Simulation summary

formula & case & theory & result \\
\hline
tetragonal SnO & K substitutional on Sn (K_Sn) & hybrid DFT (HSE06) & K–O nearest-neighbour bond length for charge -1 2.59 Å; displacement of K from the lattice site in charge state -1 0.30 Å \\
baddeleyite (ZrO2) & K interstitial (K_i) & DD-RSH-CAM & K–O nearest-neighbour bond length for charge +1 2.23 Å; K–O nearest-neighbour bond length for charge 0 2.25 Å \\